La–Sc co-doped polar o-phase HfO2 (Pca2_1) with La on 6.25% and Sc on 6.25% of cation sites, compensated by vacancies on 3.12% of O sites, at zero stress, one Hf28La2Sc2O62 SQS realization, spatially uniform switching, roles of polar and spacer layers exchanged by DFT-LDA (remark: not checked against measurements) => polarisation switching barrier 53.2 meV per formula unit, energy of the switched state relative to the initial state, with the dopant sites unchanged 23.8 meV per formula unit, switched charge density along c divided by two (Ps) 46.2 μC/cm2
wurtzite GaN with Zn on 12.5% of the cation sites and Hf on 12.5% of the cation sites, stress-free, one quasi-random Ga36Zn6Hf6N48 cell, lowest unconstrained path found for polarization reversal in 48 formula units by DFT-LDA (remark: not checked against measurements) => polarisation switching barrier 93.1 meV per formula unit
polar orthorhombic (Pca21) ZrO2 with Ge on 6.25% of the cation sites, with the dopants filling adjacent cation planes in turn, normal to the polar phase's c axis, stress-free, Zr30Ge2O64 cell, uniform polarization reversal with oxygen crossing the cation planes, through Pbcm by DFT-LDA (remark: not checked against measurements) => polarisation switching barrier 138.4 meV per formula unit, energy of the switched state relative to the initial state, with the dopant sites unchanged 0.0 meV per formula unit, switched charge density along c divided by two (Ps) 75.3 μC/cm2
wurtzite AlN alloyed with Cr at 33.3% of the cation sites, zero stress, one Al32Cr16N48 SQS supercell, coherent switching path through the planar layered-hexagonal structure by DFT (PBEsol) (remark: not checked against measurements; a structure has almost no gap, so the k-mesh may be too coarse; an electronic state is unsure) => polarisation switching barrier 50.7 meV per formula unit, energy of the switched state relative to the initial state, with the dopant sites unchanged 4.7 meV per formula unit
wurtzite Al0.75Sc0.25N alloyed with Gd at 12.5% of the cation sites, zero stress, one Al30Sc12Gd6N48 SQS supercell, coherent switching path through the planar layered-hexagonal structure by DFT-LDA (remark: not checked against measurements) => polarisation switching barrier 93.2 meV per formula unit, energy of the switched state relative to the initial state, with the dopant sites unchanged 9.7 meV per formula unit
polar orthorhombic (Pca21) ZrO2 with Ti on 6.25% of the cation sites, (001) film at -1% biaxial strain, one quasi-random Zr30Ti2O64 cell, uniform polarization reversal with oxygen crossing the cation planes, through Pbcm by DFT-LDA (remark: not checked against measurements) => polarisation switching barrier 115.3 meV per formula unit, energy of the switched state relative to the initial state, with the dopant sites unchanged 0.2 meV per formula unit, switched charge density along c divided by two (Ps) 65.8 μC/cm2
polar orthorhombic (Pca21) Hf0.25Zr0.75O2 with Ce on 3.12% of the cation sites, zero stress, single Zr24Hf7CeO64 SQS, homogeneous polarization switching via Pbcm, O ions crossing the cation planes by r2SCAN meta-GGA (remark: not checked against measurements) => polarisation switching barrier 149.3 meV per formula unit, energy of the switched state relative to the initial state, with the dopant sites unchanged -0.2 meV per formula unit, switched charge density along c divided by two (Ps) 68.8 μC/cm2
polar o-HfO2 co-doped on the cation sublattice with Lu (12.5%) and Nb (12.5%), unstressed, one Hf24Lu4Nb4O64 SQS, +P to −P along the lowest unconstrained path located, 32 f.u. switched by r2SCAN meta-GGA (remark: not checked against measurements) => polarisation switching barrier 44.5 meV per formula unit
polar orthorhombic (Pca21) ZrO2 with Y on 6.25% of the cation sites and compensating vacancies on 1.56% of the O sites, (001) film at +3% biaxial strain, one quasi-random Zr30Y2O63 cell, lowest unconstrained path found for polarization reversal in 32 formula units by DFT-LDA (remark: not checked against measurements; the path passes a structure below both polar states; its saddle is one of uniform reversal) => polarisation switching barrier 18.8 meV per formula unit
Mn-doped polar orthorhombic ZrO2 (Pca2₁) with Mn on 6.25% of cation sites and charge-compensating vacancies on 3.12% of O sites, at zero stress, one Zr30Mn2O62 SQS realization, spatially uniform switching, roles of polar and spacer layers exchanged by r2SCAN meta-GGA (remark: not checked against measurements) => polarisation switching barrier 46.8 meV per formula unit, energy of the switched state relative to the initial state, with the dopant sites unchanged 38.8 meV per formula unit, switched charge density along c divided by two (Ps) 45.2 μC/cm2
wurtzite GaN alloyed with Sc at 16.7% of the cation sites, (0001) film biaxially strained by -3%, one Ga40Sc8N48 SQS, P reversal in 48 f.u., lowest path found, path unconstrained by DFT (PBEsol) (remark: not checked against measurements) => polarisation switching barrier 108.2 meV per formula unit
polar o-phase (Pca21) HfO2 containing uncompensated O vacancies at a site concentration of 1.56%, (111) film at 0% biaxial strain, Hf32O63 cell, uniform polarization reversal through the tetragonal structure by HSE06 on r²SCAN+rVV10 geometries (remark: not checked against measurements) => polarisation switching barrier 77.9 meV per formula unit